Simulation summary

DFT (r2SCAN) gives C1 Si1 Ta2 (space group #166) an electronic DOS in a window of about ±0.2 eV centered on the Fermi energy of 0.633 states/eV per atom and an average vF of 5.319 10⁵ m/s.
revPBE predicts that alpha-nickel(II) sulfide (space group #194) has an electronic DOS in a window of about ±0.2 eV centered on the Fermi energy of 0.695 states/eV per atom and an average vF of 3.184 10⁵ m/s.
DFT (LDA) predicts that Heusler MnNi2Sb (space group Fm-3m) has an electronic DOS in a window of about ±0.2 eV centered on the Fermi energy of 0.531 states/eV per atom, an average vF of 4.593 10⁵ m/s, a spin polarization near the Fermi level of -10.08 % and a maximum spin magnetic moment on a single atom of 3.714 Bohr magnetons.
DFT (r2SCAN) predicts that NbW2Mo (space group P2/m) (+2% biaxial strain in the (001) plane) has an electronic DOS in a window of about ±0.2 eV centered on the Fermi energy of 0.391 states/eV per atom, an average vF of 7.766 10⁵ m/s, a strain-induced change in total energy of 16.27 meV atom⁻¹ and a mean in-plane stress σ∥ (positive = tensile) of 8.194 GPa.
WC predicts that Co3 Fe5 Pt2 (space group #123) (on the lattice of Fe5Co3Ni2) has an electronic DOS in a window of about ±0.2 eV centered on the Fermi energy of 0.963 states/eV per atom, a spin polarization near the Fermi level of -45.33 % and a maximum spin magnetic moment on a single atom of 2.682 Bohr magnetons.
optB88-vdW gives FeB-type titanium monoboride (+0.8% biaxial strain in the (001) plane) an electronic DOS in a window of about ±0.2 eV centered on the Fermi energy of 0.505 states/eV per atom.
DFT (r2SCAN) gives CsCl-type ScPt (remark: doubtful) an electronic DOS in a window of about ±0.2 eV centered on the Fermi energy of 0.489 states/eV per atom and an average vF of 8.818 10⁵ m/s.
DFT (r2SCAN) predicts that MgCuPCl (space group Pmm2) has an electronic DOS in a window of about ±0.2 eV centered on the Fermi energy of 0.239 states/eV per atom and an average vF of 4.883 10⁵ m/s.
DFT (r2SCAN) gives Th3Si2 (space group P4/mbm) (-1% biaxial strain in the (100) plane) an electronic DOS in a window of about ±0.2 eV centered on the Fermi energy of 0.767 states/eV per atom, a strain-induced change in total energy of 2.712 meV atom⁻¹ and a mean in-plane stress σ∥ (positive = tensile) of -1.827 GPa.
r2SCAN+rVV10 gives Ag3 Cu2 Ni1 Sn2 (space group #25) an electronic DOS in a window of about ±0.2 eV centered on the Fermi energy of 0.337 states/eV per atom.
DFT-PBE predicts that Al1 O3 Ti1 (space group #194) (remark: doubtful: the average over energy may be far from the value at the Fermi level itself, and can even change the other way) has an electronic DOS in a window of about ±0.2 eV centered on the Fermi energy of 0.388 states/eV per atom.
DFT-PBE predicts that ordered Ta₀.₅Nb₀.₅N (space group #164) (+0.75% shear strain between [1-100] and [0001]) has an electronic DOS in a window of about ±0.2 eV centered on the Fermi energy of 0.203 states/eV per atom.
DFT-PBE gives C2 Ge1 Pb2 (space group #160) (at 3 GPa) an electronic DOS in a window of about ±0.2 eV centered on the Fermi energy of 0.332 states/eV per atom.
DFT (r2SCAN) gives C3 Ge1 Pb4 (space group #115) (+1% biaxial strain in the (001) plane) an electronic DOS in a window of about ±0.2 eV centered on the Fermi energy of 0.189 states/eV per atom and a mean in-plane stress σ∥ (positive = tensile) of 0.983 GPa.
LAK predicts that C2 Si1 W1 (space group #156) has an electronic DOS in a window of about ±0.2 eV centered on the Fermi energy of 0.358 states/eV per atom.
rSCAN predicts that Mo1 O2 S2 W1 (space group #187) (at 2 GPa) has an electronic DOS in a window of about ±0.2 eV centered on the Fermi energy of 0.113 states/eV per atom.
DFT-PBEsol predicts that Ag1 Au1 Mg6 (space group #123) has an electronic DOS in a window of about ±0.2 eV centered on the Fermi energy of 0.340 states/eV per atom.
rev-vdW-DF2 gives C15 YRh₂ (-2.25% biaxial strain in the (001) plane) (remark: doubtful: the k-mesh, or the interpolation on it, may be too coarse) an electronic DOS in a window of about ±0.2 eV centered on the Fermi energy of 0.545 states/eV per atom.
PW91 predicts that Ca2 In1 Li1 O4 (space group #123) has an electronic DOS in a window of about ±0.2 eV centered on the Fermi energy of 0.139 states/eV per atom.
rev-vdW-DF2 gives ordered Hf₀.₇₅Zr₀.₂₅C (space group #65) an electronic DOS in a window of about ±0.2 eV centered on the Fermi energy of 0.136 states/eV per atom.
DFT-PBEsol predicts that WC-type molybdenum mononitride (space group #187) has an electronic DOS in a window of about ±0.2 eV centered on the Fermi energy of 0.529 states/eV per atom and an average vF of 6.434 10⁵ m/s.
DFT-PBE gives Al2 Cu1 (space group #12) (+1% biaxial strain in the (001) plane, other dimensions held) an electronic DOS in a window of about ±0.2 eV centered on the Fermi energy of 0.288 states/eV per atom.
DFT-PBE predicts that Fe2GaN3 (space group Imm2) (-1.2% biaxial strain in the (100) plane) has an electronic DOS in a window of about ±0.2 eV centered on the Fermi energy of 0.537 states/eV per atom, a strain-induced change in total energy of 3.202 meV atom⁻¹ and a mean in-plane stress σ∥ (positive = tensile) of -4.187 GPa.
DFT-PBEsol predicts that vanadium nitride (VN) (space group #194) (on the lattice of MoN) has an electronic DOS in a window of about ±0.2 eV centered on the Fermi energy of 0.465 states/eV per atom and an average vF of 2.643 10⁵ m/s.
DFT-PBE predicts that tetratin triphosphide (Sn₄P₃) (space group #166) (+1.5% uniaxial strain along [11-20]) has an electronic DOS in a window of about ±0.2 eV centered on the Fermi energy of 0.321 states/eV per atom, a strain-induced change in total energy of 1.328 meV atom⁻¹ and an axial stress under uniaxial loading (tensile positive) of 1.186 GPa.
WC gives Ge3 Ni2 Pt2 Si1 (space group #6) (+3% biaxial strain in the (010) plane, other dimensions held) an electronic DOS in a window of about ±0.2 eV centered on the Fermi energy of 0.348 states/eV per atom.
DFT (r2SCAN) gives Al2 Co1 Ru1 (space group #123) (-2.4% biaxial strain in the (001) plane) an electronic DOS in a window of about ±0.2 eV centered on the Fermi energy of 0.412 states/eV per atom, an average vF of 5.118 10⁵ m/s, a strain-induced change in total energy of 17.21 meV atom⁻¹ and a mean in-plane stress σ∥ (positive = tensile) of -9.200 GPa.
DFT (r2SCAN) predicts that MoReSe4 (space group P-6m2) has an electronic DOS in a window of about ±0.2 eV centered on the Fermi energy of 0.365 states/eV per atom, a spin polarization near the Fermi level of 90.08 % and a maximum spin magnetic moment on a single atom of 0.936 Bohr magnetons.
DFT-PBEsol gives Mo1 N2 Ti1 (space group #187) (on the lattice of ZrTiN2) an electronic DOS in a window of about ±0.2 eV centered on the Fermi energy of 0.713 states/eV per atom and an average vF of 3.023 10⁵ m/s.
DFT-PBEsol gives ordered Zr₀.₅Ti₀.₅N (space group #166) an electronic DOS in a window of about ±0.2 eV centered on the Fermi energy of 0.387 states/eV per atom, an average vF of 6.879 10⁵ m/s and a total energy with respect to the C2/m structure of -15.99 meV atom⁻¹.
DFT-PBEsol gives Ni1 W1 (space group #166) an electronic DOS in a window of about ±0.2 eV centered on the Fermi energy of 1.084 states/eV per atom and an average vF of 4.297 10⁵ m/s.
DFT-PBEsol gives As2 Ca1 Pd2 (space group #139) an electronic DOS in a window of about ±0.2 eV centered on the Fermi energy of 0.364 states/eV per atom.